DFT results

short-circuited Ir(111)/HfO2(001)/Ir(111) capacitor with a polar Pca2_1 film, 8 cation layers thick, fcc Ir strained to match the film, abrupt interfaces, single domain, polarization referenced to cubic fluorite; TASK on r²SCAN+rVV10 geometries (remark: the same calculation in HSE06 missed its lab check; the electrode is strained by up to 6.4%); n-type Schottky barrier with polarisation pointing away from the interface: 3.43 eV; electron Schottky barrier height with polarization pointing toward the interface: 3.52 eV; p-type Schottky barrier with polarisation pointing away from the interface: 2.40 eV; hole barrier Φh at the interface with positive bound polarization charge: 2.31 eV
polar tetragonal (P4mm) KNbO3(001) slab between the (001) faces of two short-circuited platinum electrodes, 17 cation planes thick, ending in NbO2, fcc Pt strained to fit the film, abrupt single-domain model; PBEsol with a finer k-mesh on r²SCAN+rVV10 geometries (remark: the same calculation in HSE06 missed its lab check; sensitive to the k-mesh; carriers spilled into the film in r2SCAN+rVV10, so barriers and fields reflect a pinned band edge, not the interface); n-type Schottky barrier with polarisation pointing away from the interface: 0.06 eV; electron Schottky barrier height with polarization pointing toward the interface: -0.36 eV; p-type Schottky barrier with polarisation pointing away from the interface: 1.49 eV; hole barrier Φh at the interface with positive bound polarization charge: 1.91 eV
shorted metal-ferroelectric-metal structure of Pca2_1 Hf0.5Zr0.5O2(001) with Ti-terminated TiN(111) as top and bottom electrodes, 8 cation planes thick, ordered alloy, rock-salt TiN strained to fit the film, abrupt single-domain model, polarization counted from cubic fluorite, with Ti in place of all the outermost cations at its top interface, polarized away from the top interface; LDA on r²SCAN+rVV10 geometries (remark: the same calculation in HSE06 missed its lab check; the film became distorted at an interface); n-type Schottky barrier with polarisation pointing away from the interface: 1.11 eV; electron Schottky barrier height with polarization pointing toward the interface: 0.37 eV; p-type Schottky barrier with polarisation pointing away from the interface: 2.85 eV; hole barrier Φh at the interface with positive bound polarization charge: 3.58 eV
a shorted capacitor of wurtzite AlN (0001) between IrAl(110) electrodes, 8 cation planes thick, CsCl-type IrAl strained to fit the film, abrupt single-domain model; TASK on r²SCAN+rVV10 geometries (remark: the same calculation in HSE06 missed its lab check; the electrode is strained by up to 5.8%; sensitive to the k-mesh); n-type Schottky barrier with polarisation pointing away from the interface: 3.92 eV; electron Schottky barrier height with polarization pointing toward the interface: 3.96 eV; p-type Schottky barrier with polarisation pointing away from the interface: 2.10 eV; hole barrier Φh at the interface with positive bound polarization charge: 2.05 eV